atomic sulfur occupying a subsurface interstice of nickel/silicon-terminated NiSi(010), cell axes with b < a < c, 1.7 S/nm², most stable site within the top 2.15 Å / r²SCAN+rVV10 on rescaled rev-vdW-DF2 geometries (remark: the same calculation in rev-vdW-DF2 missed its lab check on pure metals; metastable, as a structure with a displaced host atom lies over 1 eV lower) / energy change on absorbing S from H2S(g) and releasing H2(g) (negative if energetically favourable): 2.58 eV / energy relative to the S adatom: 4.60 eV
amorphous In-Ga-Zn-O (In:Ga:Zn = 1:3:2), Ga atom (neighbours O at 1.82, 1.86 and 1.93 Å; H at 1.55 Å; nearest metal Ga at 3.20 Å; 1.55 Å from the defect) at an O vacancy with one H 3.9 Å away (charge -1; as H on metal; the missing O was bonded to 2 Ga and 1 Zn; the metals nearest to the vacant site are Zn at 1.2 Å, Ga at 1.8 Å, Ga at 2.2 Å, Zn at 3.1 Å and Zn at 3.6 Å) / r²SCAN ΔSCF (remark: not checked against measurements; a learned potential made the glass; metals trap two of the electrons, and in HSE06 such forms are almost never as stable as charge +1; includes a lasting rearrangement of the glass; without the cell's charged background, about 0.2 eV higher per unit of positive charge) / ΔBE(Ga 2p) relative to the Ga mean in the defect-free film: -0.38 eV
amorphous ternary oxide containing indium and zinc in a mole ratio of 2 to 1, O atom (neighbours In at 2.00 Å (which has 4 O), In at 2.08 Å (5 O), In at 2.11 Å (5 O)), sample 7, generated by quenching, no defect introduced, smeared by 1 eV, energy axis anchored to the peak position measured for ZnO / LAK with a full core hole on r²SCAN geometries (remark: such values missed their lab check; a learned potential made the glass) / O K-edge absorption onset at a cross section of 0.25 Mb: 530.71 eV / normalized first moment of the O K-edge XAS spectrum over 528–548 eV: 538.27 eV / O K-edge absorption peak energy (single peak): 536.4 eV
Si0.5Ge0.5(100), with OH on each dimer's Si and H on its Ge, on alternate sides of the row, recoil ejection of Si(OH) from the surface, kick along the outward normal to the group Si(OH) as a whole, which has 2 Si-Si and 1 Si-Ge bonds to the surface and whose Si lies 2.18 Å below the highest atom, 1.22 nm² cell at 0 K / HSE06 on r²SCAN geometries (remark: not checked against measurements) / ΔE for removal of neutral Si(OH) to infinity (all atoms frozen): 6.20 eV
O vacancy near the interface of La-doped HfO2/SiO2 on Si(001), 4.8 Å into the amorphous HfO2 from interface 2, the first interface of SiO2 with HfO2, total charge 0, reaction: the O vacancy + H2 → 2 H on its cations / HISS (remark: one path at one site in one model; not checked against measurements) / barrier height for the reverse reaction: 2.55 eV
clean (10-10) facet of AlN, ordered monolayer of the phosphonic acid C12H24F3O3P (R-PO(OH)2 → RPO3H* + H*, R = 12,12,12-trifluorododecyl, H* on a surface anion) / BEEF-vdW on rev-vdW-DF2 geometries (remark: this kind of calculation missed its lab check; at one density or more, protons moved, so the layer isn't quite the equation's product; at one density or more, the molecules pull a cation off the surface, and may etch it) / SAM packing density with the lowest energy per adsorbate (2.59 vs 3.24 vs 4.32): 3.24 molecules/nm²
monoclinic HfO2, Ir interstitial, charge +2, spin 1/2, about Ci symmetry, nucleus: Hf with 7 O at 2.04 to 2.23 Å, 7.03 Å from the atom with the most spin, mean of 2 alike / r²SCAN on HSE06 geometries (remark: hardly checked against measurements for such a metal; the isotropic part lacks core polarization) / isotropic hyperfine coupling constant of ¹⁷⁷Hf: 2.78 MHz / ¹⁷⁷Hf anisotropic hyperfine parameter b (A∥ = a + 2b): 0.16 MHz
tetragonal BaTiO3(001) thin film (space group P4mm) with platinum (001) top and bottom electrodes shorted together, 17 cation monolayers, BaO-terminated, fcc Pt pseudomorphically strained to the film, abrupt interfaces, monodomain, Pb fully replacing the outermost cations at the upper interface, P pointing away from the upper interface, planes indexed from the interface the polarization points away from / r²SCAN+rVV10 (remark: not checked against measurements) / cation ⟨q_Bader⟩ in cation layer 7: 1.56 e / cation ⟨q_Bader⟩ in cation layer 8: 2.28 e / cation ⟨q_Bader⟩ in cation layer 9: 1.56 e / cation ⟨q_Bader⟩ in cation layer 10: 2.28 e / cation ⟨q_Bader⟩ in cation layer 11: 1.56 e / cation ⟨q_Bader⟩ in cation layer 12: 2.28 e
excess chlorine atom in a-Ru70Ta30, in one cell, at the highest saddle of the easiest endless path, with nearby atoms Ru 2.29, Ru 2.37, Ta 2.38, Ta 2.42, Ru 2.48, Ru 2.68, Ta 3.01 Å away, without zero-point energy / RPBE on rescaled r²SCAN geometries (remark: not checked against measurements; for H in metallic glasses such barriers are mostly above the measured ones; a learned potential made the glass) / activation energy Q_p for permeation from gaseous Cl2 on a per-atom basis: 3.01 eV / diffusion activation energy E_D: 2.07 eV
amorphous In-Ga-Zn oxide (In:Ga:Zn = 5:1:6), Zn atom (bonded to 4 O and 1 H; to 4 O without the defect; 2.17 Å from the defect) at an O vacancy with one H 2.4 Å away (charge -1; as H on metal; the missing O was bonded to 1 In and 2 Zn; the metals nearest to the vacant site are Zn at 1.5 Å, Zn at 1.6 Å, In at 2.4 Å, Zn at 2.8 Å and Zn at 2.9 Å) / r²SCAN (remark: not checked against measurements; a learned potential made the glass; it may ionize in a larger cell; metals trap two of the electrons, and in HSE06 such forms are almost never as stable as charge +1; without the cell's charged background, about 0.2 eV higher per unit of positive charge; with the core hole its sign may differ) / ΔE_B(Zn 1s, initial state) with respect to the pristine-film Zn average: -0.18 eV / initial-state contribution to the Zn 1s binding energy shift, referenced to the same atom with no defect present: -0.14 eV
rutile TiO2 (P4_2/mnm, no. 136), Tc substitutional on Ti, charge 0, spin 3/2, about D2h symmetry, nucleus: Ti with 6 O at 1.93 to 2.00 Å, 3.57 Å from the atom with the most spin, mean of 4 alike / HSE / spin density integrated over the atom's Voronoi cell: 0.013 electrons / p-projected spin magnetization within the atom's PAW sphere: 0.001 electrons / integrated d spin density inside the atomic PAW sphere: 0.013 electrons
interfacial N dangling bond backed by two Si and one Al, with F added, in Si3N4 on the polar faces of Al0.25Ga0.75N, 1.1 Å into amorphous Si3N4 from interface 1 (metal-polar Al0.25Ga0.75N(0001)/Si3N4) / HSE (remark: one site in one model) / net spin moment of the cell at charge 0: 0.00 Bohr magnetons / shortest bond length of the F atom, to N, charge state 0: 1.441 angstrom / Q(F) from IAO analysis, charge state 0: -0.22 e
gas-phase dissociation Co(OAc)3⁻ → Co(OAc)2⁻ (rearranged) + OAc / ωB97M-V//ωB97X-D3(BJ) (remark: not checked against measurements) / dissociation energy D_0: 4.38 eV
4H-SiC, Os substitutional on Si, 4H polytype, charge -1, spin 1/2, on the hexagonal site of Si, about Cs symmetry, nucleus: C with 4 Si at 1.88 to 1.90 Å, 4.77 Å from the atom with the most spin, mean of 2 alike / PBEsol on HSE06 geometries / A_iso(¹³C): 26.8 MHz / dipolar ¹³C hyperfine coupling constant T (A∥ = a_iso + 2T): 1.19 MHz / spin density integrated over the atom's Voronoi cell: 0.016 electrons
ScCp2Cl adsorbed on Al/Sc-terminated Al3Sc(111) precovered with 2.5 (Cp) per nm², 2.03 nm² surface supercell / rev-vdW-DF2 (remark: an adsorbed state may be short-lived) / d_min(Cl–Sc), adsorbate Cl to surface Sc: 2.72 angstrom / length of the longest Sc-C bond within the adsorbed species: 2.48 angstrom / r(C–C) within the adsorbate: 1.42 angstrom / intra-adsorbate Sc–Cl bond length: 2.44 angstrom
a single O adatom on monolayer 1T-PtS2 / GGA-PBEsol (remark: not checked against measurements) / energy of adsorption from the free atom (negative for stable adsorption): -4.435 eV